First-principles data

MoW2GeSi5 in Cm, #8 was studied in GGA-PBE, where its density of states within about 0.2 eV of the Fermi level equals 0.113 states/eV per atom. Co4Pd3Ni in Amm2, #38 was studied in WC, where its density of states within about 0.2 eV of the Fermi level equals 1.014 states/eV per atom, its spin polarisation near the Fermi level equals -71.96 % and its largest spin moment on one atom equals 1.824 μB. NbMoN2 in P-3m1, #164 (-3% [0001] uniaxial strain, lateral dimensions fixed) was studied in revTPSS, where its density of states within about 0.2 eV of the Fermi level equals 0.388 states/eV per atom. TaNbCN in Pmm2, #25 ((010) biaxial strain, ε = +2.4%) was studied in GGA-PBEsol, where its density of states within about 0.2 eV of the Fermi level equals 0.548 states/eV per atom, its mean Fermi velocity equals 3.655 10⁵ m/s, its energy relative to the unstrained cell equals 27.62 meV/atom and its mean in-plane stress, positive in tension equals 16.04 GPa. Within GGA-PBEsol, a sheet of HfReS2Se2 (on the lattice of MoReS2Se2) is found to have a density of states within about 0.2 eV of the Fermi level of 0.502 states/eV per atom. Within AM05, ZrTi4N5 in R-3m, #166 is found to have a density of states within about 0.2 eV of the Fermi level of 0.407 states/eV per atom. Within r²SCAN, PdCoOSe in R3m, #160 (+1.5% [0001] uniaxial strain, lateral dimensions fixed) is found to have a density of states within about 0.2 eV of the Fermi level of 0.495 states/eV per atom and a mean Fermi velocity of 2.636 10⁵ m/s. rock-salt YP in Fm-3m was studied in DFT-LDA, where its density of states within about 0.2 eV of the Fermi level equals 0.117 states/eV per atom. Within DFT-LDA, GaVS2Se2 in P-4m2 (-4.5% biaxial strain in the (001) plane, other dimensions held) is found to have a density of states within about 0.2 eV of the Fermi level of 0.467 states/eV per atom, a spin polarisation near the Fermi level of 57.25 % and a largest spin moment on one atom of 1.205 μB. Within rSCAN, B2 NiMn in Pm-3m is found to have a density of states within about 0.2 eV of the Fermi level of 0.538 states/eV per atom, a mean Fermi velocity of 4.695 10⁵ m/s, a spin polarisation near the Fermi level of -42.61 % and a largest spin moment on one atom of 3.829 μB. Within GGA-PBEsol, AgCu2Al in F-43m, #216 (at 6 GPa) is found to have a density of states within about 0.2 eV of the Fermi level of 0.257 states/eV per atom and a mean Fermi velocity of 12.52 10⁵ m/s. Within GGA-PBE, tungsten diarsenide (WAs2) in I4/mmm, #139 is found to have a density of states within about 0.2 eV of the Fermi level of 0.761 states/eV per atom and a mean Fermi velocity of 4.881 10⁵ m/s. Within GGA-PBEsol, Mn3AuZn2 in Cmmm, #65 (-1.6% [001] uniaxial strain) is found to have a density of states within about 0.2 eV of the Fermi level of 0.841 states/eV per atom, a spin polarisation near the Fermi level of -60.85 %, a largest spin moment on one atom of 3.198 μB, an energy relative to the unstrained cell of 0.729 meV/atom and a uniaxial stress, positive in tension of -1.072 GPa. Within rev-vdW-DF2, MoWO5 in I4mm (at 10 GPa) is found to have a density of states within about 0.2 eV of the Fermi level of 0.432 states/eV per atom. WTiO4 in Imm2, #44 ((001) biaxial strain, ε = +2.4%) was studied in r²SCAN+D3(BJ)-ATM, where its density of states within about 0.2 eV of the Fermi level equals 0.284 states/eV per atom. Within LDA (VWN), Sn2PbSi in Pmm2 (+0.75% biaxial strain in the (001) plane) (remark: doubtful) is found to have a density of states within about 0.2 eV of the Fermi level of 0.151 states/eV per atom. Within GGA-PBE, IrRhCu6 in P-6m2, #187 is found to have a density of states within about 0.2 eV of the Fermi level of 0.909 states/eV per atom. Within AM05+SOC, PtNiGe2 in Pmc2_1, #26 ((001) biaxial strain, ε = -2.4%) is found to have a density of states within about 0.2 eV of the Fermi level of 0.286 states/eV per atom. Co4HfZrSi4 in Cmmm was studied in RPBE, where its density of states within about 0.2 eV of the Fermi level equals 0.565 states/eV per atom. Nb6AlSb in Pm-3, #200 was studied in WC, where its density of states within about 0.2 eV of the Fermi level equals 1.346 states/eV per atom. Within revPBE, MgCu3O4 in Amm2 is found to have a density of states within about 0.2 eV of the Fermi level of 0.995 states/eV per atom and a largest spin moment on one atom of 0.000 μB. Within GGA-PBEsol, SrMg3 in P63/mmc (+2.25% biaxial strain in the (0001) plane) is found to have a density of states within about 0.2 eV of the Fermi level of 0.689 states/eV per atom and a mean in-plane stress, positive in tension of 1.089 GPa. Within SCAN, SrScGa8 in C2/m, #12 (remark: doubtful) is found to have a density of states within about 0.2 eV of the Fermi level of 0.370 states/eV per atom. PtCu2Al in P2/m, #10 was studied in GGA-PBE, where its density of states within about 0.2 eV of the Fermi level equals 0.345 states/eV per atom and its mean Fermi velocity equals 6.461 10⁵ m/s. Sc2AlRuO6 in R3, #146 was studied in GGA-PBE, where its density of states within about 0.2 eV of the Fermi level equals 0.516 states/eV per atom, its spin polarisation near the Fermi level equals -98.01 % and its largest spin moment on one atom equals 0.747 μB. Si3CGe2 in P3m1, #156 (at 4 GPa) was studied in GGA-PBE, where its density of states within about 0.2 eV of the Fermi level equals 0.154 states/eV per atom. Within PBE+D3(BJ)+SOC, Ag7In3 in P3m1, #156 ((0001) biaxial strain, ε = -2.25%) is found to have a density of states within about 0.2 eV of the Fermi level of 0.320 states/eV per atom. A two-dimensional structure of Ti2SSe3 was studied in PBE+D3(BJ), where its density of states within about 0.2 eV of the Fermi level equals 0.214 states/eV per atom. Within GGA-PBEsol, rock-salt yttrium monoselenide in Fm-3m, #225 ((001) biaxial strain, ε = +1.2%) is found to have a density of states within about 0.2 eV of the Fermi level of 0.502 states/eV per atom, a mean Fermi velocity of 8.272 10⁵ m/s, an energy relative to the unstrained cell of 4.392 meV/atom and a mean in-plane stress, positive in tension of 2.547 GPa. Within GGA-PBEsol, Bi2RuTiO6 in P4/mmm, #123 is found to have a density of states within about 0.2 eV of the Fermi level of 0.466 states/eV per atom, a spin polarisation near the Fermi level of -13.52 % and a largest spin moment on one atom of 0.381 μB. GeGa2Te4 in R-3m, #166 (with the lattice vectors of GeSb2Te4) was studied in r²SCAN+rVV10, where its density of states within about 0.2 eV of the Fermi level equals 0.317 states/eV per atom. HfZr2NbN4 in R3m, #160 (-1.5% [0001] uniaxial strain) was studied in r²SCAN, where its density of states within about 0.2 eV of the Fermi level equals 0.341 states/eV per atom, its energy relative to the unstrained cell equals 2.650 meV/atom and its uniaxial stress, positive in tension equals -4.690 GPa.